Simulation summary

cubic Al (Fm-3m, No. 225), He interstitial defect, helium pressure of 1 bar, provided no compound is formed | DFT (r2SCAN) (remark: not checked against measurements) | log₁₀ ceq (dissolved He atoms per host atom, T = 100 °C) -58.2 | log₁₀ ceq (dissolved He atoms per host atom, T = 400 °C) -34.7 | log₁₀ ceq (dissolved He atoms per host atom, T = 800 °C) -23.8
α-cristobalite SiO2(101) with 4.9 Q³ silanols/nm², O atom (in C9H17N2O3Ti; bonded to O and C; accepting an H bond from O) of the adsorbed product of the step O-Ti(C5H5)(NMe2)2* + O3 → O-Ti(NMe2)2(C5H5O3)* (earlier: TiCp(NMe2)3 binds at O-H and loses NMe2 as HNMe2), adsorption density 0.61 nm⁻² | HSE06 ΔSCF on r2SCAN+rVV10 geometries (remark: its lab check passed, but had no case like this; the product may have lower forms; less sure, as electrons probably drifted into a level that the hole pulls down) | O 1s binding energy (referenced to the vacuum level of the adsorbate-free surface, calibrated to one measured line) 539.73 eV | ΔEB(O 1s) relative to the substrate line 1.78 eV
cubic Mo3Si (Pm-3n, No. 223), Ni interstitial defect | PBEsol on r2SCAN geometries (remark: not checked against measurements) | Ni defect formation energy (reference: elemental bulk Ni) 4.65 eV
cubic ordered In0.25Al0.75P (P-43m, No. 215), Re-for-In substitution, chemically ordered alloy | hybrid DFT (HSE06) (remark: spin-orbit coupling matters here, and is left out; less sure for a partly filled d or f shell; the host's gap may be too narrow) | (+/0) CTL above the VBM 0.87 eV | donor ionization energy (+/0) 1.53 eV | acceptor ionization energy (0/−) 2.15 eV | (0/−) CTL below the CBM 0.25 eV
Ta on S's site in free-standing monolayer 2H-WS2 | r2SCAN+rVV10 (remark: such values missed their lab check) | (+/0) CTL above the VBM 0.95 eV | donor ionization energy (+/0) 1.02 eV | charge-state transition energy E(+1/0) on the absolute vacuum scale -5.00 eV | acceptor ionization energy (0/−) 2.26 eV | (0/−) CTL below the CBM -0.29 eV | charge-state transition energy E(0/-1) on the absolute vacuum scale -3.69 eV
sapphire (Al2O3), Ca-for-Al substitution paired with a Si-for-Al substitution, charge -1, spin 1/2, about C1 symmetry, nucleus: Al with 6 O at 1.83 to 2.02 Å, 3.43 Å from the atom with the most spin | PBEsol on HSE06 geometries (remark: this charge is never the stable one) | quadrupole coupling constant CQ(²⁷Al) 2.77 MHz | local spin population from Voronoi analysis 0.009 electrons
BF3 adsorption complex on clean Cu(100), molecular adsorption, coverage 0.99 nm⁻² | r2SCAN+rVV10 | shortest adsorbate-surface F(ads)···Cu(surf) contact (non-bonded) 3.02 Å | largest B-F bond length change upon adsorption 0.005 Å
clean (0001) surface of β-Si3N4, Cl atom (in Cl2HSi; bonded to Si) of reacted SiHCl3 (split into Cl2HSi (on N and Si) and Cl (on Si)), adsorption density 0.67 nm⁻² | HSE06 ΔSCF on r2SCAN+rVV10 geometries (remark: not checked against measurements; the surface is metastable, as it has a lower form; other products may be lower) | Cl 2p3/2 binding energy minus that of Cl bonded to Si in gaseous SiHCl3 -0.55 eV
CoCl2(10-14) with an extra CoCl2 formula unit, reaction Co(OCH3)2* → Co(OCH3)2(g) at the added Co atom (originally bonded to 4 Cl), simulation cell with a 1.49 nm² cross-section parallel to the surface | rev-vdW-DF2//r2SCAN+rVV10 (remark: not checked against measurements; its electronic state is in doubt) | energy cost of releasing the etch product from the surface into the gas phase 1.87 eV
amorphous Ga-Zn oxide (Ga:Zn = 1:1), O atom (bonded to 2 Ga and 1 Zn; 2.74 Å from the defect) at interstitial H (charge -1; as H on metal; nearest metals Zn at 1.6 Å, Zn at 1.7 Å, Ga at 2.8 Å, Ga at 3.3 Å and Zn at 3.4 Å) | HSE06 on r2SCAN geometries (remark: such values missed their lab check; a learned potential made the glass; usually not the lowest form at this charge; includes a lasting rearrangement of the glass) | ¹⁷O QCC (C_Q) 3.81 MHz
MoI4 adsorbed on Mo(110) precovered with 3.6 C2H5 per nm², 1.12 nm² cell | RPBE//rev-vdW-DF2 (remark: the same calculation in rev-vdW-DF2 missed its lab check on clean surfaces; an adsorbed state may be short-lived; it may split as it lands) | E_ads (negative if bound) -2.29 eV
F⁻-induced cleavage of the Ge–O bond in a Ge(OH)F2-OSiH3 cluster representing the oxide of SiGe in water, 3 added explicit waters, c(etchant) = 1 mol/L, along the associative path | LC-ωPBE-D3(BJ)/SMD//B3LYP-D4 (remark: this method missed its lab check; in ωB97M-V/SMD it lies below a neighboring minimum, so is no barrier from that side) | relative Gibbs energy of TS2 (hydrogen transfer, 25 °C, separated reactants as zero) -9.7 kJ mol⁻¹ | G_rel of the 4th TS (H transfer, 25 °C, zero at separated reactants) -0.6 kJ mol⁻¹
In_2 cluster on bare TaN(100) with a distorted cubic structure of the substrate, lowest-energy isomer identified, without surface reaction | r2SCAN+rVV10 (remark: this method missed its lab check; the slab's magnetism may be an artefact; a soft, vacancy-free slab, unlike the real crystal) | Eb/n relative to isolated adatoms (positive = attractive) 0.14 eV | detachment energy of one atom to an isolated adatom 0.27 eV | binding energy per atom relative to free atoms (positive = bound) 2.60 eV
Si dangling bond back-bonded to two Si and one O near the HfO2/Si(001) interface, 0.6 Å into the Si from interface 2, the lower (001) face of Si against HfO2, total charge 0, reaction: Si• + H2 → Si-H + H | r2SCAN+rVV10 (remark: one path at one site in one model; the same calculation in HSE06 missed its lab check) | reaction energy from isolated reactants to isolated products 1.03 eV
non-crystalline Ga-Zn oxide of metal composition Ga:Zn = 5:1, H atom (neighbours Zn at 1.73 Å (which has 3 O), Ga at 1.81 Å (3 O); nearest O at 2.55 and 2.77 Å) at an O vacancy holding one H (charge 0; as H on metal; the missing O was bonded to 2 Ga and 1 Zn; nearest metals Ga at 1.6 Å, Ga at 1.9 Å, Zn at 2.3 Å, Ga at 3.0 Å and Ga at 3.3 Å) | DFT (r2SCAN) (remark: not checked against measurements; a learned potential made the glass; this form is never the stable one in HSE06) | ¹H isotropic hyperfine coupling constant 273 MHz | ¹H A-tensor principal value (smallest by absolute value) 267 MHz | ¹H hyperfine coupling tensor principal component (intermediate in magnitude) 268 MHz | strongest principal hyperfine coupling to the hydrogen-1 nucleus 283 MHz
a-In–Ga–Zn–O with cation ratio In:Ga:Zn = 1:4:1, Ga atom (bonded to 4 O; 3.40 Å from the defect) at an O vacancy with one H 2.6 Å away (charge -1; as H on metal; the missing O was bonded to 1 In and 2 Ga; the metals nearest to the vacant site are Ga at 1.4 Å, In at 1.9 Å, Ga at 2.1 Å, Zn at 3.1 Å and Ga at 3.4 Å) | DFT (r2SCAN) (remark: such values missed their lab check; a learned potential made the glass; metals trap two of the electrons, and in HSE06 such forms are almost never as stable as charge +1) | ⁷¹Ga C_Q 22.4 MHz | electric-field-gradient (EFG) asymmetry η 0.29